Calculated properties

- KLiSe (P4/nmm): HSE06 calculated minimum direct energy gap 3.64 eV
- Mg8Be7SnTe16 (I-4), (100) slab: r2SCAN surface energy 0.6 J m⁻²
- orpiment (As2S3): the study of doping limits (r²SCAN+rVV10, against HSE06's band edges) n-type doping limit (E_CBM − E_F) 0.38 eV, p-type doping limit above the VBM 0.07 eV
- Nd2CuGe3 (Fmmm): r2SCAN (remark: 4f levels left out) calculated band gap 0.0 eV
- RbSn4O8 (I4/m): r2SCAN γ (most stable face and termination) 0.10 J m⁻²
- Ni5Se8 (F-43m): r²SCAN+rVV10 mass density 6.47 g cm⁻³, formation energy ΔE_cp relative to the most competing phases 19 meV per atom, cohesive energy 3.90 eV/atom, N(E_F) 0.51 per eV per atom
- Sr5Nb3O12F (P63/m): r²SCAN+rVV10 calculated band gap 5.0 eV
- ordered ZnSn0.5Si0.5P2 (I-4): DD-r²SCANH with spin-orbit coupling DD-r2SCANH minimum direct gap minus fundamental gap 0.27 eV
- FeCo10B3 (Fm-3m), boron self-interstitial: r2SCAN interstitial boron binding energy -0.10 eV, volume change on inserting one B atom -0.2 Å3, M_tot(host cell + one B atom) − M_tot(host cell) -5 Bohr magnetons
- Zr3Te (I-4): PBEsol average surface energy γ_avg of the Wulff particle 1.465 J m⁻², surface area fraction of the dominant form on the equilibrium crystal shape 27 %, flatness of the minimum-surface-energy crystal shape 1.09, elongation of the equilibrium crystal shape 1, degree of sphericity of the equilibrium crystal habit 0.97, formation energy ΔE_f for a 5 nm crystallite -0.316 eV/atom
- Fe4Ni (R-3m), (12-35) slab: r2SCAN WF 4.2 eV
- chalcopyrite AgAlTe2: the study of doping limits (r²SCAN, against HSE06's band edges) n-type doping limit (E_CBM − E_F) 0.916 eV, p-type doping limit above the VBM -0.21 eV
- MgIrO4 (P2/c): r2SCAN B_0 152 GPa
- In2AsTe (P4/mmm): r2SCAN enthalpy of formation -0.2 eV/atom
- CuHgInTe3 (C2221), antimony at the tellurium position: a hydrogen-like model (on r²SCAN+rVV10's band mass) (remark: a hydrogen-like estimate) E_A − E_V of the dopant 0.02 eV, trap depth of the deepest defect level, relative to the nearest band edge 0.02 eV
- Zr2InN (P63/mmc): r²SCAN+rVV10 G-modulus 89 GPa, Young's modulus E 222 GPa